DFT results

With r²SCAN, we obtain for zinc hexafluorozirconate in R3̄ a vibrational Helmholtz energy A_vib at 50 K of 49 meV/atom, a vibrational Helmholtz energy A_vib at 100 K of 46 meV/atom, a vibrational Helmholtz energy A_vib at 200 K of 32 meV/atom, a vibrational Helmholtz energy A_vib at 298 K of 9 meV/atom, a vibrational Helmholtz energy A_vib at 600 K of -101 meV/atom and a vibrational Helmholtz energy A_vib at 1000 K of -304 meV/atom.
With r²SCAN, we obtain for K₂PdO₂ in Immm a vibrational Helmholtz energy A_vib at 50 K of 45 meV/atom, a vibrational Helmholtz energy A_vib at 100 K of 42 meV/atom, a vibrational Helmholtz energy A_vib at 200 K of 27 meV/atom, a vibrational Helmholtz energy A_vib at 298 K of 3 meV/atom, a vibrational Helmholtz energy A_vib at 600 K of -112 meV/atom and a vibrational Helmholtz energy A_vib at 1000 K of -323 meV/atom.